We ran MACE-MPA-0 (machine-learned potential) on a neutral O vacancy defect (site 3 of 6) in K2Cu3Se4O12 (P-1) (relative to the pure elements, supercell of 42 atoms) and found that its E_form is 1.74 eV.
When a neutral Ga-on-Al antisite (next to 7 Al and 5 Ga) in Ga5Al7 (C2/m) (36-atom supercell, Al-rich conditions) is calculated with DFT (PBEsol), the E_form is -0.05 eV.
We ran vdW-DF3-opt1 on a neutral In vacancy defect in Y5InAl2 (Fmmm) (relative to the pure elements, supercell of 32 atoms) (remark: doubtful: it includes the strain energy of another functional's geometry) and found that its E_form is 2.87 eV.
When a neutral Si vacancy defect (next to 2 Ge and 2 Si) in ordered Ge0.375Si0.625 (P-4m2) (32-atom supercell, Ge-rich conditions) is calculated with DFT (LDA) (remark: doubtful: it includes the strain energy of another functional's geometry), the E_form is 3.10 eV.
When a neutral Al-on-As antisite (site 1 of 2) in In2Al2NAs3 (Amm2) (relative to the pure elements, supercell of 32 atoms) is calculated with DFT (LDA) (remark: doubtful: it includes the strain energy of another functional's geometry), the E_form is 1.69 eV.
When a neutral Sn vacancy defect (site 2 of 3) in ordered Sn0.5Ge0.5 (P-6m2) (36-atom supercell, Ge-rich conditions) is calculated with SOGGA (remark: doubtful: it includes the strain energy of another functional's geometry), the E_form is 2.12 eV.
We ran DFT (r2SCAN) on a neutral Te vacancy (site 3 of 4) in Pb7Se3Te4 (P1) (42-atom cell, from the pure elements) and found that its E_form is 2.31 eV.
When a neutral Co vacancy defect in CoPt6Ni5 (P4/mmm) (relative to the pure elements, supercell of 48 atoms) is calculated with MACE-MPA-0 (machine-learned potential), the E_form is 1.08 eV.
When a neutral Pd-on-Ca antisite in Ca2Pd2Si (Fdd2) (relative to the pure elements, supercell of 30 atoms) is calculated with hybrid DFT (HSE06) (remark: doubtful: it includes the strain energy of another functional's geometry), the E_form is 0.84 eV.
We ran OFR2 on a neutral Ga-on-P antisite in Fe5GaP (P4/mmm) (28-atom cell, from the pure elements) (remark: doubtful: it includes the strain energy of another functional's geometry) and found that its E_form is 1.83 eV.
We ran DFT (r2SCAN) on a neutral As vacancy defect (site 2 of 5) in In2Ga4As5Sb (Pm) (relative to the pure elements, supercell of 48 atoms) and found that its E_form is 2.80 eV.
We ran DFT (PBEsol) on a neutral Zr-on-Hf antisite in Co6Hf2ZrSi6 (C2/m) (relative to the pure elements, supercell of 30 atoms) and found that its E_form is -0.28 eV.
When a neutral Cu-on-B antisite in CuB2SnO6 (P-1) (30-atom cell, from the pure elements) is calculated with hybrid DFT (HSE06) (remark: doubtful: it includes the strain energy of another functional's geometry), the E_form is 7.72 eV.
When a neutral Nb-on-Sn antisite (10-fold site) in NbSn5 (Pmma) (24-atom cell, Sn-rich) is calculated with DFT (PBEsol), the E_form is 0.64 eV.
When the neutral As self-interstitial in ordered In0.875Ga0.125As0.625Sb0.375 (R3m) (relative to the pure elements, supercell of 48 atoms) is calculated with DFT (r2SCAN), the E_form is 2.47 eV.
We ran DFT (PBEsol) on the neutral Pd self-interstitial in Pd2AuSe3 (P-3m1) (relative to the pure elements, supercell of 36 atoms) and found that its E_form is -0.20 eV.
We ran hybrid DFT (HSE06) on a neutral Li interstitial defect in ordered Mg0.125Zn0.875O (I-42m) (relative to the pure elements, supercell of 32 atoms) (remark: doubtful: it includes the strain energy of another functional's geometry) and found that its E_form is 0.22 eV.
We ran hybrid DFT (HSE06) on a neutral vanadium-on-Ge antisite in V6Ge2P (P31m) (relative to the pure elements, supercell of 27 atoms) (remark: doubtful: it includes the strain energy of another functional's geometry) and found that its E_form is 0.66 eV.
We ran PET-OMat-S (machine-learned potential) on a neutral Zn vacancy defect (site 2 of 6) in ordered Cd0.25Zn0.75O (Pm) (relative to the pure elements, supercell of 32 atoms) and found that its E_form is 5.11 eV.
When a neutral Pt interstitial in Sr2RhPt3Si4 (P-4m2) (30-atom cell, from the pure elements) is calculated with AM05 (remark: doubtful: it includes the strain energy of another functional's geometry), the E_form is 1.67 eV.
We ran rev-vdW-DF2 on a neutral P-on-B antisite (next to 4 P) in B6P3AsSb2 (Cm) (36-atom cell, from the pure elements) (remark: doubtful: it includes the strain energy of another functional's geometry) and found that its E_form is 2.57 eV.
When the neutral Ge self-interstitial in ordered Ge0.125Si0.875 (P2/c) (32-atom supercell, Si-rich conditions) is calculated with DFT (PBEsol), the E_form is 3.06 eV.
When a neutral Te vacancy defect (next to 3 Ga and 3 In) in InGeGaTe3 (P3m1) (relative to the pure elements, supercell of 24 atoms) is calculated with MS0 (remark: doubtful: it includes the strain energy of another functional's geometry), the E_form is 1.33 eV.
We ran PET-OMAD-S (machine-learned potential) on a neutral H interstitial defect in InBi (I4/m) (24-atom supercell, In-rich conditions) and found that its E_form is 0.62 eV.